saddle point for the gas-phase W(CH3)3Br2 + Al(CH3)3 → W(CH3)4Br + Al(CH3)2Br ligand-exchange reaction, on the doublet potential energy surface, step 1 of 2
functional: ωB97X-D3(BJ)
Al–Br distance (bond formed in the reaction): 2.65 Å
MBO of the Al–Br bond that forms in the reaction: 0.33